First-principles data

Within r²SCAN, PuPdPt₂ (P4/mmm) is found to have a formation enthalpy of -0.9 eV/atom.